When a polar o-phase (Pca21) Hf0.5Zr0.5O2 (100) film with 6 layers of metal ions and vacuum on both sides (polar c axis, alternating Hf/Zr planes, 2 × (O → 2 F) per 26 Å² surface cell on each side) is calculated with HSE06 on r2SCAN+rVV10 geometries (remark: this method missed its lab check; the k-mesh can miss a band edge), the bulk-referenced ionization potential of the positively polarized surface is 10.21 eV and the ionisation energy from the bulk band edge (polarisation's negative face) is 10.35 eV. We ran r2SCAN+rVV10 on a free-standing HfO2 slab (parent phase: tetragonal P42/nmc, orientation: (001), cation layers: 12) (3.6 x 3.6 x 5.2 Å reference cell for hkl, uncovered surfaces) (remark: not checked against measurements; the k-mesh can miss a band edge) and found that its VBM depth below the mean vacuum level of the two faces is 7.68 eV, its χ (mean of both faces) is 3.43 eV and its calculated Eg (counting any surface states) is 4.25 eV. When a polar o-phase (Pca21) ZrO2 (101) film with 6 layers of metal ions and vacuum on both sides (c-axis polarization, 37 Å² cell, 3 H2O added to each surface, 1 H⁺ relocated from the positively poled to the negatively poled surface) is calculated with one-shot HSE06 on r2SCAN+rVV10 orbitals and geometries (remark: not checked against measurements; sensitive to the arrangement of H; the k-mesh can miss a band edge), the ionisation energy of the positively polarised face is 7.53 eV, the ionisation energy at the polarisation's negative face is 6.28 eV, the EA (positive polar face) is 1.97 eV, the electron affinity of the negative polar surface is 0.73 eV and the calculated Eg (counting any surface states) is 5.55 eV.